DFT results

formula; space group; theory; remark; total magnetic moment per atom [Bohr magnetons per atom]
FePtPd3Mn3; Pmm2; r²SCAN; not the ground state; 2.05